| compound | symmetry | case | theory | remark | result |
|---|---|---|---|---|---|
| 3C-SiC | F-43m | substitutional Zn impurity at the Si site | r2SCAN with HSE06 band edges | - | (-/2-) defect level above the top of the valence band 1.56 eV; (-/2-) defect level below the bottom of the conduction band 0.67 eV |
| gallium-doped Hf0.5Zr0.5O2, antipolar orthorhombic phase (Pbca), 6.25% of cation sites doped, 1.56% of oxygen sites vacant as compensation | - | coherent with the (001) plane of the polar phase at -1% biaxial strain, in its own most stable orientation, one SQS supercell (Hf15Zr15Ga2O63) | r²SCAN | not checked against measurements | relative energy with respect to the ferroelectric Pca2_1 film -5.6 meV per formula unit |
| decomposition step of surface-bound cyclic C(CH3)CH2CH2CH2CH2 to cyclic C(CH3)CH2CH2CH2CH plus adsorbed H on Rh(211) | - | - | RPBE//rev-vdW-DF2 | - | activation energy from the adsorbed reactant 0.04 eV |
| N_O in low-density a-InGaZnO4 (5.53 g/cm³) | - | parent site O, CN = 3: Ga (1.85 Å), Zn (1.87 Å), Zn (1.97 Å) | DD-PBE0 | a learned potential made the glass; not checked against measurements, and a related check on crystals missed; one site in one model | (+/-) defect level below the bottom of the conduction band 0.90 eV; (+/-) defect level above the top of the valence band 2.82 eV |